| formula | symmetry | system | functional | result |
|---|---|---|---|---|
| hexagonal HfRhGe | No. 189 | biaxially strained by -3% in the (10-10) plane | PBEsol | average volume per atom 15.5 Å^3/atom |
| hexagonal Pd2TeSe | No. 187 | external pressure of 1 GPa | PBEsol | relative change in volume ΔV/V0 -1.302 % |